First-principles data

InAlAg2Cl8 (No. 2) by GGA-PBE (remark: doubtful: it includes the strain energy of another functional's geometry) => ΔH_mix relative to AgAlCl4 (C2/m) and AgInCl4 (C2/m) 0.664 meV/atom